DFT results

Crystal, Space group, System, Functional, Remark, Result
gallium nitride, -, "Fe dopant on a Ga site (Fe_Ga), defect density 1e20 cm-3, +1 charge state, 4 unpaired spins, electron-phonon scattering not included", HSE06 (partly with r²SCAN force constants) + T-matrix and Boltzmann transport, "the same calculation in r2SCAN missed its lab check on dopants that give free carriers; leaves out scattering by the defect's spin or reorientation; from a small supercell, whose images affect the defect strongly", mean phonon-defect scattering rate from the mass change alone (1 THz) 0.0017 ns⁻¹; mean phonon-defect scattering rate from the mass change alone (1.5 THz) 0.0088 ns⁻¹; mean phonon-defect scattering rate from the mass change alone (2 THz) 0.029 ns⁻¹; mean phonon-defect scattering rate from the mass change alone (3 THz) 0.17 ns⁻¹; mean phonon-defect scattering rate from the mass change alone (4 THz) 0.78 ns⁻¹; mean phonon-defect scattering rate from the mass change alone (6 THz) 6.1 ns⁻¹
Ti in place of one Si atom 0.5 Å below the Si/Ti-terminated C54-TiSi2(131) surface, -, axes chosen so that a < b < c, BEEF-vdW on rescaled rev-vdW-DF2 geometries, the same calculation in rev-vdW-DF2 missed its lab check on pure metals, "substitution energy (Ti taken from solid Ti, Si returned to solid Si) -0.10 eV; segregation energy (from the like site 4.6 Å deep, negative if this site is favored) -0.95 eV"
a-SiO₂ functionalized with OH at 4.1 groups/nm², -, "C atom (bonded to 3 H and N; one of 4 alike) of intact adsorbed Hf(NEtMe)4, surface coverage 0.69 nm⁻²", PBEsol ΔSCF on r²SCAN+rVV10 geometries, "not checked against measurements; one small patch, and a learned potential made the glass; the surface is metastable, as it has a lower form; at best metastable, as a reacted form is lower", core-level C 1s binding-energy shift (relative to C bonded to 3 H and N in gaseous Hf(NEtMe)4) 0.07 eV
wurtzite Ga0.75Sc0.25N with La on 16.7% of the cation sites, -, "stress-free, one quasi-random Ga28Sc12La8N48 cell, uniform polarization reversal through the layered hexagonal structure", r2SCAN, not checked against measurements, "switching barrier 221.8 meV per formula unit; energy of the reversed state relative to the start, with the dopants left in place -9.1 meV per formula unit; spontaneous polarization (half the charge switched along c) 104.7 μC/cm²"
2H-molybdenum diselenide, -, "S dopant on a Se site (S_Se), μi = μi(pure element) for every species", rev-vdW-DF2 with HSE06 band edges, not checked against measurements, formation energy with Fermi level in mid gap -0.37 eV; most stable charge with Fermi level in mid gap 0.00 e
m-phase HfO₂(010) film between TiN(001) contacts with 3.7 added oxygen atoms per square nanometer, -, "C on N's site (in the electrode's outer plane; nearest its centre are C at 0.0 Å, Ti at 2.1 Å and Ti at 2.1 Å) in a stack", PBEsol on r²SCAN geometries, atoms' shifts narrowly missed their lab check; one small model of the interface, initial-state N 1s binding-energy shift caused by the defect (one atom 3.1 Å from the defect's centre) -0.05 eV; initial-state O 1s binding-energy shift caused by the defect (one atom 3.1 Å from the defect's centre) -0.06 eV
a Ga dangling bond (backed by three N) near the interface of SiO2 on the polar faces of Al0.25Ga0.75N, -, "0.6 Å into the Al0.25Ga0.75N from interface 1, the metal face, (0001), of Al0.25Ga0.75N against SiO2, total charge 0, reaction: Ga• + HCl → Ga-Cl + H", HSE06, "one path at one site in one model; the released atom ends up bonded, not free; an end point may not be fully relaxed; may include a change elsewhere in the stack; not checked against measurements", energy of the final state relative to the neutral dangling bond alone and HCl in the gas -0.02 eV; reaction energy from separated reactants to separated products 0.86 eV
isolated neutral Xe–Hg atom pair, -, "lowest-energy state found, with respect to the isolated atoms", scalar-relativistic PBE0, not checked against measurements, interaction energy (0.4 Å apart) 9117.9 eV; interaction energy (0.45 Å apart) 6396.1 eV; interaction energy (0.5 Å apart) 4646.5 eV; interaction energy (0.6 Å apart) 2610.3 eV; interaction energy (0.7 Å apart) 1519.5 eV; interaction energy (0.8 Å apart) 925.7 eV
solid C2H8Br2Si2 (SMILES Br[SiH2]CC[SiH2]Br), -, "molecular crystal of Pbca symmetry, primitive cell containing 4 formula units", rev-vdW-DF2, this method missed its lab check on differences between like compounds; melting and decomposition are ignored; this functional's sublimation energies depend on the pseudopotentials, log10 of the vapor pressure in Pa (-25 °C) -1.3; log10 of the vapor pressure in Pa (25 °C) 1.6; log10 of the vapor pressure in Pa (75 °C) 3.6; sublimation temperature at a vapor pressure of 1 Torr 310 K
"a-InGaZnO₄ (low density, 5.53 g/cc)", -, "O atom (neighbours Ga at 1.83 Å (which has 4 O), Zn at 2.05 Å (5 O), Zn at 2.20 Å (5 O), In at 2.27 Å (6 O); 3.55 Å from the defect) at an O vacancy (charge +2; the missing O was bonded to 1 In, 2 Ga and 1 Zn; nearest metals In at 2.4 Å, Ga at 2.5 Å, Zn at 2.5 Å, Ga at 2.7 Å and Ga at 3.3 Å)", r²SCAN with a full core hole, such values missed their lab check; a learned potential made the glass, shift of the onset of the O K-edge absorption (relative to the same atom without the defect) -0.10 eV; shift of the centroid of the O K-edge absorption (relative to the same atom without the defect) 0.05 eV
aluminum nitride, #186, "I2 stacking fault on (0001), p-type, carrier concentration 2×10²⁰ cm⁻³", LDA on r²SCAN geometries, not checked against measurements, fault energy 198 mJ/m²
hafnon (hafnium silicate), -, Al dopant on a Hf site (Al_Hf), r²SCAN with HSE06 band edges + a polaron self-interaction correction, a charge may not be stable; such peaks were too low in GaN; this method missed its lab check on levels, emission peak if radiative (electron capture at charge 0) 4.71 eV
TiN(100) (clean surface), -, "reaction Ru(EtCp)2 → C14H17Ru* + H* (by C-H scission, on the surface's metal atoms; Ru(EtCp)2 = bis(ethylcyclopentadienyl)ruthenium) at a full inhibitor layer of bis(dimethylamino)dimethylsilane (bound by SiMe2(NMe2)2 → SiC4H12N* + C2H6N*; 1.1 per nm²), 1.78 nm² slab cell, gas phase at 10 Pa", transition-state theory on optB88-vdW//r²SCAN+rVV10, "not checked against measurements; assumes that the H is carried off; from a constrained structure, not a true saddle; other bonds change too; with estimated vibrations", "log10 of the net rate per site in s⁻¹, ignoring competing reactions (150 °C) -9.1; log10 of the net rate per site in s⁻¹, ignoring competing reactions (250 °C) -7.5; log10 of the net rate per site in s⁻¹, ignoring competing reactions (350 °C) -6.4"
"H loss from cyclo[CH₂CH₂CHCHCH₂CHCHCH]* to the surface, giving cyclo[CCH₂CH₂CHCHCH₂CHCH]* + H*, on Rh(211)", -, -, r²SCAN+rVV10//rev-vdW-DF2, the same calculation in rev-vdW-DF2 missed its lab check; the slab's lower magnetic state isn't used, activation barrier from the adsorbed reactant 0.34 eV
α-alumina, -, "Rh dopant on an Al site (Rh_Al), μi = μi(pure element) for every species", HSE06, a hybrid suits this metal reservoir poorly; not checked against measurements, formation energy with Fermi level in mid gap 6.03 eV; most stable charge with Fermi level in mid gap 0.00 e; formation energy with Fermi level at valence band top (charge +2) 4.12 eV; formation energy with Fermi level at valence band top (charge +1) 4.44 eV; formation energy with Fermi level at valence band top (charge 0) 6.03 eV; formation energy with Fermi level at valence band top (charge -1) 11.38 eV
amorphous HfO₂ with 6.7 OH per 100 Å² of surface, -, "reaction [C2H5S]* + HfCp(NMe2)3 → NMe2* + [C2H5S]Hf(C5H5)(NMe2)2 (HfCp(NMe2)3 = (cyclopentadienyl)tris(dimethylamido)hafnium) at a full inhibitor layer of ethanethiol (bound by EtSH + OH* → C2H5S* + H2O; 3.3 per nm²), 1.19 nm² supercell", rev-vdW-DF2//r²SCAN+rVV10, not checked against measurements; one patch of a glass that a learned potential made; the separated products may be too high, reaction energy (from the separated reactants to the separated products) -0.02 eV
As-terminated In₀.₅Ga₀.₅As(001)/Al₂O₃ heterostructure, -, "As atom (bonded to 1 As at 2.55 Å, 1 Ga at 2.59 Å and 1 In at 2.76 Å; 0.0 Å from the defect's centre; 0.9 Å into the In0.5Ga0.5As from the interface) at an As dangling bond (backed by one Al, one Ga and one In) (charge +1; 0.9 Å into the In0.5Ga0.5As from the interface) in a stack", PBEsol ΔSCF on HSE06 geometries, atoms' shifts narrowly missed their lab check; one small model of the interface; the alloy is an ordered stand-in; atoms move off their sites; the defect has rebonded away from its first site, core-level As 3d binding-energy shift (relative to the mean line inside the In0.5Ga0.5As without the defect) 0.62 eV; initial-state part of the As 3d shift (relative to the mean line inside the In0.5Ga0.5As without the defect) 0.75 eV; final-state (screening) part of the As 3d shift (relative to the mean line inside the In0.5Ga0.5As without the defect) -0.13 eV
reaction RuOF4(g) + 3 HCOOH(g) → Ru(s) + 3 CO2(g) + H2O(g) + 4 HF(g), -, -, CCSD(T) with measured sublimation enthalpies, -, reaction enthalpy at 298 K -6.89 eV
alpha-silicon nitride, -, "H dopant on a N site (H_N), site 2a, first coordination shell 3 × Si, average site–Si distance 1.73 Å", r2SCAN, -, "distance from the H atom to its nearest neighbour, Si (charge -2) 1.53 Å; displacement of the H atom from the lattice site (charge -2) 1.18 Å; distance from the H atom to its nearest neighbour, Si (charge -4) 1.51 Å; displacement of the H atom from the lattice site (charge -4) 1.44 Å"
one Ru atom on free-standing monolayer 1H-MoS2 with one S vacancy in the upper face, -, at the transition state for passing through, r²SCAN+rVV10, -, deformation energy of the sheet 5.84 eV
a vacancy of Mo beside a vacancy of S in free-standing monolayer 2H-MoS2, -, -, HSE06, such values missed their lab check, transition level above valence band (-1/-2) 2.27 eV; transition level below conduction band (-1/-2) -0.04 eV; transition level relative to the vacuum level (-1/-2) -4.11 eV
hydrogen interstitial defect in amorphous In-Ga-Zn oxide of metal composition In:Ga:Zn = 1:3:6, -, "model 4 (154 atoms/cell), Fermi level at EC, reservoir ½H₂", DD-PBE0, a learned potential made the glass; not checked against measurements, "formation energy at the most stable site (charge +1) -0.33 eV; formation energy at the most stable site (charge -1, counting only the hydride at -1) -0.86 eV"
gaseous MoCl4(OMe)⁻, -, "triplet, anion of: tetrachloro(methoxo)molybdenum", ωB97X-D3(BJ), -, Hirshfeld charge on the Mo atom 0.57 e; least positive Hirshfeld charge on one Cl atom -0.40 e; most positive Hirshfeld charge on one Cl atom -0.29 e; Hirshfeld charge on the methoxo ligand -0.22 e; Hirshfeld spin population on the Mo atom 1.64; lowest Hirshfeld spin population on one Cl atom 0.05
pristine Mo(110) compared with an amorphous Si₃N₄ surface carrying 4.3 NH₂ and 4.3 NH groups per nm², -, "initial uptake of Mo(CO)6 after the inhibitor butylamine (100 Pa; a layer with a one-molecule gap in each cell wherever it stays), precursor partial pressure 10 Pa", transition-state theory on rev-vdW-DF2//r²SCAN+rVV10 (no better than guessing on published processes), "this method missed its lab check on sticking probabilities; first steps on ideal surfaces, not a film's selectivity; one patch of a glass that a learned potential made; the slab has a lower form; this approach missed its lab check on selectivity; uptake on Si3N4 may be too low", log10 of the uptake rate on Mo(110) over that on Si3N4 (150 °C) -10.6
5-layer stack of BN in Ab Ba Ac Ba Ab stacking, -, "stacking sequence read from the bottom up, capital letters denote anions", optB86b-vdW, not checked against measurements, valence band maximum relative to the vacuum above -6.007 eV; conduction band minimum relative to the vacuum above -1.714 eV
Cu2O(100) with 5.6 bridging OH per nm² (a model of copper's native oxide), -, "reaction O-H* + HfCl4 → O-HfCl3* + HCl at a full inhibitor layer of aniline (bound by aniline + OH* → C6H6N* + H2O; 4.2 per nm²), less one molecule per cell,, 1.43 nm² cell, gas at 10 Pa", transition-state theory on optB88-vdW//r²SCAN+rVV10, not checked against measurements; with estimated vibrations, Arrhenius activation energy of the reaction from the adsorbed state (250 °C) 0.72 eV; log10 of the rate constant of the reaction from the adsorbed state in s⁻¹ (250 °C) 6.1; log10 of the reverse rate constant in s⁻¹ (250 °C) 11.0; log10 of the reaction probability per collision (250 °C) -0.1
non-crystalline SiOCN with 11 atom % H (represented by Si₄₀O₄₀N₁₈C₁₀H₁₄), -, "one Kr atom, at one cell's bottleneck, in a ring of 11 Si, 2 C, 2 N and 7 O atoms, centred 2.29 Å from the nearest atom of the undisturbed glass, closest contact Kr to H 2.47 Å, at the transition state", r²SCAN+rVV10, the glass is a bond-switching model, harmonic wavenumber of the guest with the glass held still (highest mode) 140 cm-1; harmonic wavenumber of the guest with the glass held still (2nd highest mode) 110 cm-1
*NH₃ → *NH₂ + *H on Mo(321) predosed with carbon to 9.0 atoms nm⁻², -, surface cell area 1.11 nm², optB88-vdW//rev-vdW-DF2, "not checked against measurements; the surface itself rearranges; the layer rearranges into a higher form than its reference, and a lower one may exist; the search may have missed a lower arrangement of the layer; may include a further rebuilding of the surface", reaction energy (each species adsorbed separately) -0.54 eV
titanium trialuminide, #139, "F dopant on an Al site (F_Al), Al on 2b sites, Al3Ti prototype (D0_22)", RPBE + defect scattering theory, not checked against measurements, residual resistivity in the dilute limit (averaged over directions) 24.5 μΩ cm per at.%
Fe diffusion along the Σ5 (210)[001] symmetric tilt grain boundary in fcc Cu, -, -, r2SCAN, this method missed its lab check; may depend on the cell's width, "activation energy including any defect formation (along [001]) 0.86 eV; activation energy including any defect formation (along [1-20]) 0.88 eV; activation energy in the easiest direction minus the bulk's -1.07 eV; activation energy in the easiest direction minus the bulk's, plus the segregation energy -1.15 eV"
O-site vacancy at the (100)-plane 180° domain wall in Pca2₁ orthorhombic ZrO₂, -, "tetragonal motif maintained across the boundary, polar layers not offset, defect with charge +2 at (0.25, 0.75, 0.25) in the paraelectric parent cell, O site in 3-fold coordination, 51 Å² of boundary per defect, boundary motion via O ions shifting inside their own cation tetrahedra", PBEsol on r²SCAN+rVV10 geometries, not checked against measurements; depends on the cell's width, barrier for the same area of wall without the defect 0.198 eV
wurtzite AlN with La on 16.7% of the cation sites, -, "(0001) film at 0% biaxial strain, one quasi-random Al40La8N48 cell", r²SCAN+rVV10, this method missed its lab check, optical permittivity perpendicular to c 5.13; optical permittivity along c 5.25